First-principles data

## MgGa$_4$O$_7$ (C2/c), at 3 GPa
r²SCAN results
atomic volume: 12.0 Å^3/atom

## Sc$_3$PdNi$_2$ (P4/mmm)
vdW-DF results
atomic volume: 16.9 Å^3/atom

## ordered Zr$_{0.5}$Ti$_{0.5}$Ta$_2$Mo$_3$ (C2/m), at 2.5 GPa
r²SCAN results
longest Ta bond length in the first coordination shell: 2.794 Å
relative volume change: -1.169 %

## Ba$_2$Cu$_2$In (Immm)
vdW-DF3-opt1 results
remark: doubtful: it includes the strain energy of another functional's geometry
ΔE$_f$: -0.18 eV atom⁻¹

## ordered Cd$_{0.25}$Mg$_{0.75}$S$_{0.5}$Te$_{0.5}$ (Pm)
r²SCAN results
average electron effective mass: 0.22 m₀

## ScTiSi (P4/nmm)
r²SCAN results
ΔE$_f$: -0.75 eV atom⁻¹

## Ti$_5$Cu$_3$ (P$\bar{4}$m2)
r²SCAN results
magnetic moment per atom: 0.29 μ_B/atom

## ordered Hg$_{0.2}$Mg$_{0.8}$Se$_{0.4}$Te$_{0.6}$ (R3m)
mBEEF results
average electron effective mass: 0.15 m₀

## Ba2HfZrO6 (Fm-3m), at 20 GPa
MS1 results
atomic volume: 13.4 Å^3/atom

## CdPb$_2$S$_3$ (Immm)
HSE06 results
computed minimum vertical band gap: 1.797 eV
harmonic mean of the directional hole effective masses: 0.293 m₀

## SnO$_2$ (P1)
HISS results
computed minimum vertical band gap: 5.166 eV
measured: SnO2 (P42/mnm): band gap = 3.6 eV (bulk)

## ordered Cs$_{0.5}$Rb$_{0.5}$H$_2$N (Pm)
r²SCAN results
remark: without LO-TO splitting
ω$_{max}$(Γ): 3442 cm-1

## ordered MoS$_{0.5}$SeTe$_{0.5}$ (Pm), -2% biaxial strain in the (001) plane
HSE06+D3 results
longest Se bond length in the first coordination shell: 2.504 Å
strain along the (001) plane normal: 1.176 %

## V$_2$Os (P$\bar{3}$m1)
r²SCAN results
frequency of the lowest Γ-point optical mode (negative values denote imaginary frequencies): 164.5 cm-1

## BaAl2H2 (P-3m1)
mBEEF results
atomic volume: 18.9 Å^3/atom

## Nb3Mo5 (P4mm)
r²SCAN results
atomic volume: 16.4 Å^3/atom

## MgPtPd$_2$ (P4/mmm), -2% biaxial strain in the (001) plane
r²SCAN results
atomic volume: 15.0 Å^3/atom

## ordered Ge$_{0.4375}$Si$_{0.5625}$ (P3m1)
r²SCAN results
frequency of the lowest Γ-point optical mode (negative values denote imaginary frequencies): 42.44 cm-1
isotropic average of the lattice thermal conductivity tensor at room temperature: 67.20 W/mK
lattice thermal conductivity in the c direction at room temperature: 43.27 W/mK
orientation-averaged phonon thermal conductivity at room temperature for isotopically pure material: 78.49 W/mK

## ordered Mg$_{0.6}$Zn$_{0.4}$O (C2/m), -0.75% biaxial strain in the (010) plane
HSE06 results
computed band gap: 4.54 eV

## TiTaMoRu$_3$ (P3m1)
PBEsol results
remark: without LO-TO splitting
ω$_{max}$(Γ): 236 cm-1

## Rh$_2$PtCuAl$_4$ (R$\bar{3}$m)
PET-OMat-S (machine-learned potential) results
Hill-averaged shear modulus G$_H$: 48.94 GPa
Hill Young's modulus E$_H$: 133.9 GPa
C$_{11}$: 272.1 GPa
C$_{12}$: 129.2 GPa
C$_{13}$: 107.5 GPa
C$_{33}$: 294.2 GPa

## LaPdSi (P-6m2), -2.4% uniaxial strain along [1-100]
vdW-DF-cx results
remark: doubtful: it relaxed to a cell whose proportions differ from the given one's by over 8%
atomic volume: 21.9 Å^3/atom

## stannite Ag$_2$CoSnS$_4$
HSE06 results
computed band gap: 1.54 eV

## Pb3SnSTe3 (R3m), +2% uniaxial strain along [0001]
HSE06 results
mean strain normal to the load axis: -0.481 %